Simulation summary

With r²SCAN, we obtain for Se(Br) in strontium nitride bromide [R-3m] a width of the defect's emission band at half its height, at 300 K of 0.37 eV and a defect's Huang-Rhys factor of 12.2.
With r²SCAN, we obtain for Sc(Si) in zinc blende carborundum a width of the defect's emission band at half its height, at 300 K of 0.43 eV and a defect's Huang-Rhys factor of 4.9.